Simulation summary

titanium hafnium oxide (Ti2HfO5) (space group Cm, no. 8), +1.2% equibiaxial strain in (001) by PBE -> DOS within ~0.4 eV of EF 0.375 states/eV per atom
mercury manganese fluoride (Hg2MnF4) (space group Pbam, no. 55) by r2SCAN -> largest single-site spin moment (m_max) 4.590 Bohr magnetons
rhombohedral K2Sn2O3 by PBE (remark: without LO-TO splitting) -> highest Γ-point phonon frequency 661 1/cm
Cd2HfGeO6 (space group R3, no. 146) by PET-OMat-S (machine-learned potential) -> lowest optical-branch frequency at the BZ center (negative for an imaginary mode) 61.03 1/cm
CdZnSSe (space group P3m1, no. 156) by r2SCAN -> cell volume per atom 24.0 Å³/atom
ordered Sn0.5Si0.5O2 (space group Cmmm, no. 65), +2.25% [001]/[010] shear strain by PBEsol -> harmonic mean of the directional hole effective masses 1.337 m_e, strain-induced change in total energy 1.268 meV atom⁻¹, τ 1.808 GPa
ilmenite-type LN by PBE (remark: doubtful) -> conduction-band effective mass 2.60 m_e
magnesium carbide (MgC12), sheet by PBEsol (remark: doubtful) -> vacuum work function 4.00 eV
ordered CuCl0.5I0.5 (space group R-3m, no. 166) by RPBE -> ΔHf -0.02 eV/atom
Ge6SSe2Te3 (space group C2, no. 5) by MACE-MPA-0 (machine-learned potential) -> ΔHf -0.15 eV/atom
intermetallic PbSn (space group Pm-3m, no. 221) by rSCAN -> DOS within ~0.2 eV of EF 0.559 states/eV per atom, average Fermi velocity 12.72 10⁵ m/s
zirconium(IV) sulfide, sheet, isotropic in-plane strain of +3% by PET-OMat-S+D3(BJ) (machine-learned potential) (remark: without LO-TO splitting) -> highest Γ-point phonon frequency 343 1/cm
intermetallic Ni3Sn4 (space group C2/m, no. 12), under uniaxial strain of -0.5% in the [001] direction by LDA -> DOS within ~0.2 eV of EF 0.415 states/eV per atom
GaAlSb2 (space group P-4m2), +3% uniaxial strain along [110], other dimensions held by PBE -> nearest-neighbor distance averaged over all atoms 2.720 Å, shortest Ga–neighbor distance in the first coordination shell 2.721 Å, maximum first-shell Ga–neighbour separation r_max 2.721 Å
calcium strontium tantalum oxide (CaSrTa2O6) (space group P4/mmm, no. 123) by MACE-MPA-0 (machine-learned potential) (remark: without LO-TO splitting) -> highest Γ-point phonon frequency 630 1/cm
magnesium zinc tin oxide (MgZnSnO4) (space group Imma, no. 74) by PBEsol -> conduction-band effective mass 0.28 m_e
wurtzite zinc sulphide (space group P63mc, no. 186), (10-10) biaxial strain, ε∥ = +1.5%, ε⊥ = 0 by PBEsol -> nearest-neighbor distance averaged over all atoms 2.338 Å, shortest S–neighbor distance in the first coordination shell 2.338 Å, maximum first-shell S–neighbour separation r_max 2.352 Å
Hf4S3Te3Se2, sheet, isotropic in-plane strain of -2% by PET-MAD-S 1.6 (machine-learned potential) -> strain-induced change in total energy 7.874 meV atom⁻¹, average in-plane stress (tensile positive) -1.581 N/m
intermetallic BaPtSn (space group P-6m2, no. 187) by TPSS (remark: doubtful) -> average Fermi velocity 4.357 10⁵ m/s
ordered Ge1.5Si1.5N4 (space group Pm, no. 6), -1% equibiaxial strain in (001) by PBEsol -> conduction-band effective mass 0.42 m_e
cadmium metasilicate (space group R32, no. 155), in the ZnSiO3 lattice by r2SCAN -> conduction-band effective mass 0.38 m_e
AlB3N4 (space group P-43m) by GFN1-xTB (tight binding) -> cell volume per atom 7.2 Å³/atom
cubic cesium lead trifluoride (space group Pm-3m, no. 221), +0.75% equibiaxial strain in (001) by MACE-MPA-0 (machine-learned potential) -> strain-induced change in total energy 0.723 meV atom⁻¹, avg. in-plane stress (+ = tension) 0.642 GPa
alpha-quartz silicon dioxide, (0001) biaxial strain, ε∥ = +2.4%, ε⊥ = 0 by PW91 -> conduction-band effective mass 0.75 m_e [measured: SiO2 (amorphous): electron mass = 0.5 m_e (film, tunnelling effective mass, thermally grown thin oxide, Fowler-Nordheim tunnelling)]
Ge2In2O5 (space group P-3m1, no. 164) by rVV10 -> conduction-band effective mass 0.16 m_e
demicheleite-(Cl) (bismuth sulfide chloride), external pressure of 1.5 GPa by r2SCAN+D3(BJ) -> conduction-band effective mass 0.75 m_e
barium strontium hafnium oxide (BaSrHf2O6) (space group P4/mmm, no. 123) by LDA -> conduction-band effective mass 0.45 m_e
VFe2Co (space group P4/mmm), -0.75% uniaxial strain along [100] by LDA (remark: doubtful) -> DOS within ~0.2 eV of EF 1.059 states/eV per atom, average Fermi velocity 2.055 10⁵ m/s, spin polarization near the Fermi level -65.56 %, largest single-site spin moment (m_max) 1.651 Bohr magnetons
ordered Sn0.5Ge0.5 (space group P63mc, no. 186) by SevenNet-l3i5 (machine-learned potential) -> K0 56 GPa
WC (space group P63mc), on the lattice of WN by PBE -> nearest-neighbor distance averaged over all atoms 2.014 Å, avg. NN distance at the C site (4 neighbors) 2.061 Å
Ca2PdO2Cl2 (space group I4/mmm, no. 139), in the Ca2CuO2Cl2 lattice by PBEsol -> nearest-neighbor distance averaged over all atoms 2.353 Å, avg. NN distance at the Pd site (4 neighbors) 1.915 Å
intermetallic Eu2CoAu8 (space group P4/mmm, no. 123) by PBE+U -> largest single-site spin moment (m_max) 6.740 Bohr magnetons